Hf2GaN (P63/mmc), +0.5% uniaxial strain along [1-100]; DFT (LDA); near-Fermi-level density of states (DOS, window half-width ≈ 0.2 eV): 0.303 states/eV per atom
Cu2AgAl3 (P4/mmm); HSE12; near-Fermi-level density of states (DOS, window half-width ≈ 0.2 eV): 0.242 states/eV per atom
LaO8V2Y (I-4, no. 82), -1% biaxial strain in the (100) plane; DFT-r2SCAN; E_strain: 1.524 meV atom⁻¹; average in-plane stress (tensile positive): -1.946 GPa
Cs4SeTe (P4/mmm); DFT-PBEsol; stiffness matrix element C33: 21.18 GPa; stiffness matrix element C44: 4.09 GPa; ν_VRH: 0.329; longitudinal wave speed cL in a polycrystal: 2.192 km/s; polycrystalline transverse sound velocity: 1.107 km/s; θD from the mean sound velocity: 98.92 K
Ti3WCN (Imm2); DFT (LDA) (remark: doubtful: it includes the strain energy of another functional's geometry); formation enthalpy: -0.9 eV atom⁻¹
ordered In0.5Al0.5N (P3m1, no. 156); ωB97X; calculated band gap Eg: 7.0 eV; vs experiment: In0.5Al0.5N (alloy, wurtzite, P63mc): optical gap = 2.56 eV (film, sputtered on sapphire, degenerate n-type 10^20-10^21 cm-3, Burstein-Moss shifted)
Mg2S2Te3Zn3 (Imm2, no. 44); DFT-r2SCAN; low-frequency dielectric constant: 9
Ta4GaGeC2 (P-6m2); DFT-PBEsol (remark: without LO-TO splitting); ω_max(Γ): 672 cm^-1
Al2N3Sc (Cmc21, no. 36); DFT (LDA) (remark: doubtful: it includes the strain energy of another functional's geometry); formation enthalpy: -2.0 eV atom⁻¹
GaSiTi4 (I422, no. 97); DFT-HSE06; atomic volume: 16 Å^3/atom
CHfNb2 (Cmmm, no. 65); LAK; near-Fermi-level density of states (DOS, window half-width ≈ 0.2 eV): 0.466 states/eV per atom; mean magnitude of the group velocity on the Fermi surface: 4.331 10⁵ m/s
Au2CoIn2 (P3m1, no. 156); PET-OMat-S (machine-learned potential); atomic volume: 20 Å^3/atom
Mo2S7SeW2 (P3m1, no. 156); rVV10; average electron effective mass: 0.70 m0
Fe3Ge2Sn (P6/mmm, no. 191); DFT (LDA); near-Fermi-level density of states (DOS, window half-width ≈ 0.2 eV): 1.167 states/eV per atom; spin polarisation near the Fermi level: -58.21 %; largest on-site spin moment: 1.259 μ_B
Cd2Mg2Se3Te (Cm, no. 8); DFT-r2SCAN; formation enthalpy: -0.9 eV atom⁻¹
GeK4P4Si (I222, no. 23), +1% uniaxial strain along [001]; DFT-r2SCAN; calculated band gap Eg: 1.3 eV